Computed values

Calculations on the reaction O-ZnMe* + H → O-Zn* + CH4 (ligand's removal by a hydrogen atom; following O-H* + ZnMe2 → O-ZnMe* + CH4; the grafted Zn is bonded to one O of the surface) on α-cristobalite SiO2(101) surface with a single-silanol density of 4.9 nm⁻² (1.63 nm² simulation cell) with RPBE//r2SCAN+rVV10 (remark: not checked against measurements) yield a precursor-state adsorption energy before reaction (negative = bound) of 0.04 eV, a reaction energy from separated reactants to separated products of -1.61 eV, a product-complex energy relative to the separated reactants (products adsorbed, not yet desorbed) of -1.47 eV and a desorption energy E_des (gaseous product) of -0.14 eV.

Calculations on CH3OH adsorbed on a (321) molybdenum surface already carrying 1.8 acetylacetonate groups per square nanometer (1.67 nm² cell, acac: acetylacetonate) with RPBE//rev-vdW-DF2 (remark: the same calculation in rev-vdW-DF2 missed its lab check on clean surfaces; the layer has a lower arrangement that the search missed; the clean surface's cell may differ in width) yield a change in adsorption energy relative to the clean surface (positive = weaker binding) of 0.03 eV.

With BEEF-vdW on rev-vdW-DF2 geometries, we obtain for an ordered monolayer of the amine C18H39N (R-NH2 → RNH2*, R = octadecyl) on clean titanium (0001) surface (5.39 molecules per square nanometre, with 2 in the computational cell) (remark: not checked against measurements; r2SCAN+rVV10's magnetism here may be an artefact; without spin, though the layer may be magnetic) an energy of reaction per attached molecule starting from the unfunctionalised substrate and the gas (negative if downhill) of -1.92 eV.

Calculations on dissociation of adsorbed Ru(acac)2(CO)2 into Ru(acac)(CO)2* and acac* on ruthenium(0001) bearing an Si precoverage of 12.6 nm⁻² (1.59 nm² cell, acac: acetylacetonate) with harmonic transition-state theory on rev-vdW-DF2 (remark: this method missed its lab check on clean surfaces' barriers; the layer has a lower arrangement that the search missed; the search may have missed a lower arrangement of the layer; the path may rise further; only an estimate, as no saddle converged; may be too fast, as any rise to the separated fragments isn't counted) yield a log10 of the fraction of gas-phase collisions with the surface that lead to reaction at 300 °C of -4.7.

Calculations on a vacancy of Hf next to interstitial H in monoclinic HfO2 [P21/c] (net spin 1 μB at charge 0 and 0 μB at charge -1) with DFT-r2SCAN (remark: from an extrapolated curve; such barriers missed their lab check, and real ones can be far lower) yield a Marcus electron-capture barrier, q = 0 of 0.98 eV.

With B3LYP-D4/C-PCM with no outer waters, we obtain for aqueous-phase [Bi(C3H4N2)2(H2O)6]3+ (dodecahedral, singlet, ligand bound by 2 ring N, protonated at ring N ×2; ligand, in any protonation state: imidazole) a highest vibrational wavenumber in the harmonic approximation of 3836 1/cm.

Calculations on the reaction H2S(g) → SH* + H* (dissociative adsorption) at two atoms of one trimer (bare As and bare As) on (111)B-oriented GaAs with a clean 2×2 surface (1.66 nm² simulation cell) with ωB97M-V//r2SCAN+rVV10 (remark: not checked against measurements) yield a precursor-state adsorption energy before reaction (negative = bound) of -0.23 eV.

With r2SCAN+rVV10//rev-vdW-DF2, we obtain for Ta(CH3)3Cl2* + Al* → Ta(CH3)3Cl* + AlCl* on Al-terminated Al3Ta(110) with an Al precoverage of 17.2 per nm² (periodic surface cell of 1.4 square nanometres) (remark: the same calculation in rev-vdW-DF2 missed its lab check on clean surfaces' barriers; a lower path, on which other bonds change too, may exist; the clean surface's value is doubtful; it binds differently on the clean surface) a ΔETS relative to the clean surface (gas-phase reference for both) of 0.56 eV.

With DFT-r2SCAN, we obtain for bulk diffusion of Pb in fcc Rh (remark: this method missed its lab check) a Q = E_f + Em (E_f = 0 if no defect must form) of 3.24 eV.

Calculations on [Pb(CH2N5)2(H2O)3] in aqueous solution (roughly square pyramidal, singlet, ligand bound by 2 ring N; ligand, in any protonation state: 5-aminotetrazolate) with B3LYP-D4/C-PCM with no outer waters yield a highest vibrational wavenumber in the harmonic approximation of 3814 1/cm.

Calculations on near-interface V_O, SiO2 on the polar faces of GaN (3.0 Å into the amorphous SiO2 from interface 1, the Ga face, (0001), of GaN against SiO2, total charge 0, reaction: among the atoms of Si-Si + HF, a step that breaks Ga-F, Si-Si and O-H and forms Ga-H, Si-F and Si-F) with DFT-r2SCAN (remark: one path at one site in one model; not checked against measurements) yield an energy change from the isolated neutral site and gaseous HF to the initial state of -1.20 eV and a final-state energy on the reaction path, measured from the unreacted neutral site and isolated HF of -2.40 eV.

Calculations on a Ga atom (bonded to 4 O; 3.32 Å from the defect) at an O vacancy (charge +2; the missing O was bonded to 2 In and 2 Zn; nearest metals Zn at 1.8 Å, In at 2.3 Å, In at 2.3 Å, Zn at 2.8 Å and Ga at 3.3 Å) in amorphous In-Ga-Zn-O (In:Ga:Zn = 1:1:2) with HSE06 on r2SCAN geometries (remark: such values missed their lab check; a learned potential made the glass) yield a ⁷¹Ga C_Q of -16.8 MHz.

Calculations on the gas-phase reaction of Pt(CH3)2(CO)2 with SiH2Cl2 giving the oxidative-addition product PtH(SiHCl2)(CH3)2(CO)2 with ωB97X-D3(BJ) yield a ΔS_rxn at 298 K and 1 bar of -177.4 J/(mol K) and a ΔZPVE from reactants to products of 5.2 kJ/mol.

With ωB97M-V/SMD//B3LYP-D4, we obtain for the first transition state for Si-O bond cleavage by F⁻ in the SiO2 cluster model Si(OSiH3)(OH)2-OSiH3 in water (no further explicit waters, etchant at 1 mol/L, associative path; at this point: Si-F forms) a Wiberg index of the scissile Si–O bond to the leaving group of 0.70, an IAO charge on the central Si atom of 1.92 e, a net atomic charge of the leaving O from IAO population analysis of -1.02 e and a Wiberg bond index of the forming Si–F bond of 0.15.

Calculations on Vac_O–Si_Zr in m-ZrO2 (charge -1, spin 1/2, on the O site with 3 Zr at a mean 2.09 Å, about C1 symmetry, nucleus: Zr with 6 O at 2.03 to 2.20 Å, 3.45 Å from the atom with the most spin) with DD-PBE0 on HSE06 geometries yield a CQ(⁹¹Zr) of -67.6 MHz and a Voronoi spin population of the atom of 0.038 electrons.

Calculations on an O atom (bonded to 1 In, 1 Ga and 2 Zn at 1.90 to 2.22 Å) in amorphous In-Ga-Zn-O (In:Ga:Zn = 5:1:3) (undefected host, quenched structure no. 6) with HSE06 on r2SCAN geometries (remark: such values missed their lab check; a learned potential made the glass) yield a nuclear quadrupole coupling constant C_Q of ¹⁷O of 2.37 MHz.

Calculations on Ga on Al's site next to Si on Al's site in theta-Al2O3 [C2/m] (charge +1, C1 symmetry) with DFT-r2SCAN yield an average distance between the defect Si atom and 4 neighboring O atoms of 1.647 angstrom and a net spin magnetic moment of 0 μ_B.

Calculations on Ar_i diffusion in periclase (MgO) (path: the lowest for long-range travel, charge 0) with DFT-PBEsol (remark: a rival form or path lies close; not checked against measurements) yield a volume of migration, defined as +∂Em/∂p of 1.3 Å³, a strain derivative of the migration barrier for biaxial strain in the (001) plane (tensile positive), minimum over orientations of -382 meV/%, a maximum ∂Em/∂ε_biax over orientations, (001) plane, tensile strain positive of 166 meV/%, a smallest signed change in migration barrier per unit tensile strain over all orientations, uniaxial stress along [110] of -217 meV/% and a maximum strain derivative of the migration barrier over orientations, uniaxial stress along [110] (tensile strain positive) of 78 meV/%.

Calculations on the exchange reaction TaF5(g) + BBr3(g) → TaBrF4(g) + BBr2F(g) with ωB97X-D3(BJ) yield a ΔS‡ at 298 K and 1 bar, singlet, vs. separated reactants of -168.4 J/(mol K) and a zero-point contribution to the transition-state enthalpy relative to the separated reactants, singlet path of 0.7 kJ/mol.

With rev-vdW-DF2, we obtain for SiH2I on IrSi(011) (axes b < a < c), Si termination, precovered with 7.6 Si per nm² (periodic surface cell of 1.57 square nanometres) an adsorbate net charge from Bader charge analysis of 0.00 e, a ΔΦ (after minus before adsorption) of -0.07 eV and a largest harmonic frequency of the adsorbed species of 2168 1/cm.

Calculations on the gas-phase dissociative ionization e⁻ + CoCp(C4H6) → CoCp + 1,3-C4H6⁺ + 2 e⁻ (ligand: butadiene) with PBE0-D3(BJ)//ωB97X-D3(BJ) (remark: not checked against measurements) yield an Eth (thermochemical, 0 K) of 11.00 eV.

With DLPNO-CCSD(T)/CBS//B3LYP-D4 plus ωB97M-V/SMD solvation with no outer waters and a literature proton hydration energy, we obtain for the solution-phase equilibrium [Bi(HSO4)(H2O)7]²⁺ ⇌ [Bi(SO4)(H2O)6]⁺ + H⁺ + H2O (solvent: water) (ligand, in any protonation state: sulfate) (remark: the same calculation in ωB97M-V/SMD missed its lab check; the method's mean absolute error on like measurements is 4.4 log units) a −log Ka at 25 °C of -6.1.

Calculations on the gas-phase dissociative electron attachment e⁻ + Mn(OH)(Me-amd) → Mn(Me-amd)⁻ + OH (Me-amd: N,N'-dimethylacetamidinato) with ωB97M-V//ωB97X-D3(BJ) (remark: not checked against measurements) yield an Eth (thermochemical, 0 K) of 4.06 eV.

Calculations on the reaction Sn-O + HF → Sn-F + H-O of one molecule with one Sn-O bond in amorphous ZnSnO3 network (attack at Sn with 5 O nearest neighbors, breaking a typical 1.96 Å bond to O, which has 1 Sn and 2 Zn neighbors and bond angles of 110° and 112° with that bond) with r2SCAN+rVV10 (remark: this method missed its lab check on reaction energies; a learned potential made the glass; other bonds change too; the search is unsure in glasses with a metal; the molecule falls apart with no barrier; the attacked bond doesn't fully break; includes a lasting rearrangement of the glass) yield a reaction Gibbs energy at 25 °C and 1 bar partial pressure of each gas of -0.30 eV, a reaction Gibbs energy at 400 °C and 1 bar partial pressure of each gas of 0.25 eV and a reaction Gibbs energy at 900 °C and 1 bar partial pressure of each gas of 0.98 eV.